Ti6NiIn2 (space group P-62m) by r2SCAN meta-GGA => average QTAIM charge of Ti 0.91 e, average QTAIM charge of Ni -2.30 e, average QTAIM charge of In -1.56 e
MnNiP (space group P-62m) by r2SCAN meta-GGA => average QTAIM charge of Mn 0.91 e, average QTAIM charge of Ni -0.01 e, average QTAIM charge of P -0.90 e
YRuGa (space group Pnma) by r2SCAN meta-GGA => average QTAIM charge of Y 1.61 e, average QTAIM charge of Ru -1.32 e, average QTAIM charge of Ga -0.29 e
Ba5NiAu (space group C2/c) by r2SCAN meta-GGA => average QTAIM charge of Ba 0.68 e, average QTAIM charge of Ni -1.65 e, average QTAIM charge of Au -1.77 e
Y2Ti4Zn3N3 (space group C2/c) by r2SCAN meta-GGA => average QTAIM charge of Y 1.65 e, average QTAIM charge of Ti 1.42 e, average QTAIM charge of Zn -1.08 e, average QTAIM charge of N -1.91 e
TiCoCuZn (space group F-43m) by r2SCAN meta-GGA => average QTAIM charge of Ti 1.35 e, average QTAIM charge of Co -0.59 e, average QTAIM charge of Cu -0.65 e, average QTAIM charge of Zn -0.11 e
Sr16Ti8O31 (space group P-1) by r2SCAN+U => average QTAIM charge of Sr 1.58 e, average QTAIM charge of Ti 2.24 e, average QTAIM charge of O -1.40 e
Cs2Cu2HfTe4 (space group C222) by r2SCAN+rVV10 => average QTAIM charge of Cs 0.76 e, average QTAIM charge of Cu 0.15 e, average QTAIM charge of Hf 1.70 e, average QTAIM charge of Te -0.88 e